Formula, Symmetry, System, Functional, Remark, Result
shorted wurtzite-Al0.67Sc0.33N (0001) capacitor with Pt(111) as the lower and W(110) as the upper electrode, -, "8 cation planes thick, ordered alloy with zigzag chains of the rarer cation, fcc Pt and bcc W strained to fit the film, abrupt single-domain model, polarized toward the top interface", HSE06 band edges on the r2SCAN+rVV10 line-up, this method missed its lab check; an electrode reconstructed, electron injection barrier at the electrode from which the polarization points away 2.14 eV; EC − EF at the interface that the polarisation points towards 1.78 eV; hole barrier height for polarization directed away from the interface 1.99 eV; hole Schottky barrier height with polarization pointing toward the interface 2.35 eV
one Re adatom on free-standing monolayer 1H-MoS2 with one Mo replaced by Nb, -, -, r2SCAN+rVV10, not checked against measurements; assumes that the spin changes freely; a lower state that displaces an atom of the sheet isn't counted, ΔE‡ for passage through the sheet from the most stable site 2.96 eV
interstitial H near the interface of HfSiO4 on Si(001), -, "0.2 Å into the amorphous HfSiO4 from interface 2, the lower (001) face of Si against HfSiO4, bonded to 1 O at charge +1, bonded to 1 Si at charge -1, Fermi level at the VBM of Si, against H2 molecules", DFT (r2SCAN), one site in one model; not checked against measurements, E_form(q = 0) 0.56 eV; E_form(q = -1) 1.04 eV
sphalerite-type CdTe, -, "F_{Te} center, total spin moment of 1 μB in the 0 charge state and 0 μB in the -1 charge state", hybrid DFT (HSE06), "one charge is never the lowest (negative U); it has rearranged away from the named sites; such barriers missed their lab check, and real ones can be far lower", "ΔEb for electron capture, q = 0 (classical, from potential energy curves along the configuration coordinate) 0.02 eV; Marcus barrier for conduction-band electron capture by the 0 charge state 0.01 eV; Marcus-theory energy barrier to hole capture, initial charge -1 0.04 eV"
AlN2Ti, #141, "cadmium diffusion by exchange with a vacancy, ordered-alloy cell, substitutional defect at N as a complex with a N monovacancy", PBEsol on r2SCAN geometries, the same calculation in r2SCAN missed its lab check, Q at fixed vacancy concentration 2.35 eV
amorphous InGaZnO_x (In/Ga/Zn molar ratio 1/3/2), -, hydroxyl's O at interstitial H (charge -1; with two electrons trapped on metals), HSE06 ΔSCF on r2SCAN geometries, a learned potential made the glass; some sites may ionize in a larger cell; some sites include a lasting rearrangement of the glass; most sites are probably less stable than at charge +1, 1-sigma scatter of the oxygen 1s core-electron binding energy shift (ΔCEBE) across 33 sites 0.50 eV
an intermediate of the gas-phase ligand exchange TaCl5 + In(CH3)3 → Ta(CH3)Cl4 + In(CH3)2Cl, -, "singlet, with both the old and the new bonds, off the path", ωB97X-D3(BJ), -, ΔS with respect to the free reactants at 298 K and 1 bar -192.8 J/(mol K); sum of Hirshfeld atomic charges Σq over the fragment from reactant 1 -0.14 e
θ-NTa, #187, "vacancy-mediated silver diffusion on the tantalum sublattice, path: the lowest for long-range travel within one plane", DFT-PBEsol, not checked against measurements, diffusion barrier at -1.5% volume change under isotropic (hydrostatic) strain 2.935 eV; diffusion barrier at +1.5% volume change under isotropic (hydrostatic) strain 2.896 eV; activation energy for migration under -2% biaxial strain in the (001) plane 3.028 eV; activation energy for migration under +2% biaxial strain in the (001) plane 2.762 eV; minimum hopping barrier among orientations at ε = -1% under uniaxial stress σ ∥ [100] 2.835 eV; minimum hopping barrier among orientations at ε = +1% under uniaxial stress σ ∥ [100] 2.836 eV
SiH3SiH2 adsorbed on the Si-terminated Mo3Si(110) surface precovered with 8.9 Si atoms/nm², -, surface cell area 1.35 nm², optB88-vdW//rev-vdW-DF2, the same calculation in rev-vdW-DF2 missed its lab check on clean surfaces, formation energy relative to SiH4(g) and H2(g) -0.87 eV
wurtzite GaN, -, "Fe_{Ga}–Sc_{Ga} pair, charge +1, spin 2, about C1 symmetry, nucleus: Ga with 4 N at 1.93 to 2.00 Å, 3.18 Å from the atom with the most spin", PBEsol on HSE06 geometries, -, nuclear quadrupole coupling constant (NQCC) of gallium-69 18.2 MHz; N↑ − N↓ in the atom's Voronoi cell 0.014 electrons
Al on Si's site with added H near the interface of nitrided SiO2 on the polar faces of 4H-SiC, -, "0.5 Å into the 4H-SiC from interface 1 (4H-SiC Si face (0001), SiO2 nitrided)", hybrid DFT (HSE06), one site in one model; shallow levels aren't counted; its depth differs with its charge, "equilibrium defect charge at EF − EV = 0, referenced to the 4H-SiC valence band 0.00 e; stable charge q for a Fermi energy at the 4H-SiC conduction-band edge -2 e"
reaction Al(EtCp)(CH3)2* → Al(CH3)2* + (EtCp)* on Al/Ru-terminated RuAl(110), -, -, optB88-vdW//rev-vdW-DF2, "the same calculation in rev-vdW-DF2 missed its lab check; an adsorbate's ring lies on the surface, and has nearly left its metal; further bonds break past the saddle", activation energy from the adsorbed reactant 0.11 eV
Ga on Nb's site in amorphous Ni60Nb40, -, mean over sites, PBEsol on r2SCAN geometries, the same calculation in r2SCAN missed its lab check; a learned potential made the glass; only 1 site gave a value; sites were chosen for an easy hop of the host's atom, "vacancy-mechanism activation energy referenced to Nb self-diffusion, ΔEm − Eb with Eb positive for attraction -0.38 eV"
OH-covered a-HfO2 (6.7 per nm²), -, "recoil ejection of O from the surface, O atom 3.17 Å below the topmost atom, with 3 O-Hf bonds to the surface, recoil along the outward surface normal, 1.19 nm² cell, 0 K", r2SCAN+rVV10 on r2SCAN geometries, not checked against measurements; a learned potential made the glass, unrelaxed removal energy of neutral O (all atoms fixed) 9.89 eV
4H-CSi, -, "Nb_{Si} center, 4H polytype, charge -1, spin 1, on the quasi-cubic site of Si, about C3v symmetry, nucleus: Si with 4 C at 1.85 to 1.91 Å, 3.3 Å from the atom with the most spin, mean of 3 alike", hybrid DFT (HSE06), the isotropic part lacks core polarization, ²⁹Si isotropic hyperfine coupling constant -22.8 MHz; anisotropic HF interaction constant b for ²⁹Si (defined by A∥ = a + 2b) -0.75 MHz
monoclinic O2Zr, #14, "N_{O}–Y_{Zr} pair, charge -1, spin 1/2, on the O site with 4 Zr at a mean 2.21 Å, about C1 symmetry, nucleus: Y with 6 O at 2.15 to 2.34 Å and 1 N at 2.46 Å, part of the defect, 2.46 Å from the atom with the most spin", r2SCAN on HSE06 geometries, this charge is never the stable one; the isotropic part lacks core polarization, A_iso(⁸⁹Y) -14.6 MHz; axial component b of the ⁸⁹Y hyperfine tensor (where A∥ = a + 2b) -5.87 MHz
substitutional carbon (C_O) with additional hydrogen near the a-Al2O3/a-InGaZnO4 heterointerface, -, at a depth of 1.2 Å in amorphous InGaZnO4 from interface 1, HISS, one site in one model; a nearby site is lower; a lower state of another sort isn't counted; includes a wider rearrangement of the stack; an unsure charge correction; the passivant doesn't stay bonded at the defect; its depth differs with its charge; not checked against measurements, "binding energy with respect to atomic H (positive = exothermic binding), q = +5 → +5 5.18 eV"
reaction Ni(iPr-amd)2* → Ni(CH3CH(CH3)NC(CH3)NC(CH3)CH3)(iPr-amd)* + H* on Al/Ni-terminated NiAl(110) precovered with 3.0 C2H5 per nm², -, "1.64 nm² cell, iPr-amd: N,N'-diisopropylacetamidinate", RPBE//rev-vdW-DF2, -, energy of the activated complex relative to the reactant in the gas phase 3.01 eV
paraguanajuatite (Bi2Se3), -, "Br_{Se} center, Wyckoff 6c, CN = 3 (Bi), d_avg = 2.85 Å, μi = μi(elemental phase)", rev-vdW-DF2 with HSE06 band edges, not checked against measurements, midgap formation energy -0.47 eV; stable charge state q at midgap EF 1 e
beta-Ga2O3, #12, "N_{O}–V_{Ga} pair, Ga site with 4 O neighbours at a mean 1.84 Å and O site with 3 Ga neighbours at a mean 1.87 Å, magnetic moment 1 μ_B at q = -1 and 0 μ_B at q = -2, metastable configuration at q = -2", DD-r2SCAN, one charge is never the lowest (negative U); the host also self-traps holes; such values missed their lab check, emission FWHM at 0 K for hole capture in charge state -2 0.53 eV
reaction Cu(dmap)* + H* → Cu* + Hdmap* on Al/Cu-terminated η2-CuAl(001) (axes b < c < a), -, "Hdmap: 1-dimethylamino-2-propanol, dmap: 1-dimethylamino-2-propoxide", rev-vdW-DF2, "this method missed its lab check; the saddle is only one stage's, and another may be higher; DFT didn't follow the whole path", barrier height from the separately adsorbed reactants 2.04 eV
wurtzite OZn, -, "Pb_{Zn} center, charge-state-specific ground-state geometry", DD-r2SCAN, not checked against measurements, "defect relaxation volume in charge state +2 at EF = E_VBM 14.6 Å3; relaxation volume in charge state +2 with the Fermi level at the conduction band minimum 19.6 Å3; biaxial strain coefficient of the formation energy ((001) plane, tensile strain positive) in charge state +2, Fermi energy at the valence-band maximum -202 meV/%; formation energy change per unit tensile strain under [100] uniaxial stress, q = +2, EF at the valence band maximum -55 meV/%"
amorphous InGaZnO_x (In/Ga/Zn molar ratio 3/1/2), -, "In atom (bonded to 6 O; to 5 O without the defect; 3.61 Å from the defect) at an O vacancy (charge +2; the missing O was bonded to 1 In, 1 Ga and 1 Zn; nearest metals Zn at 1.8 Å, Ga at 2.0 Å, In at 2.6 Å, In at 3.3 Å and In at 3.4 Å)", HSE06 on r2SCAN geometries, "such values missed their lab check, which had only other elements; a learned potential made the glass; the structure isn't a minimum in HSE06", C_Q(¹¹⁵In) -265 MHz
AlOs, #221, "potassium diffusion by exchange with a vacancy, replacing osmium, with an osmium-site vacancy as its partner", DFT (r2SCAN), -, q_Bader(K) at the transition state 0.47 e; μ(K) at the transition state 0 Bohr magnetons; defect relaxation volume in the saddle-point configuration 15.8 Å3; shortest K–Al separation in the transition-state geometry 2.72 Å; shortest K–Os separation in the transition-state geometry 2.97 Å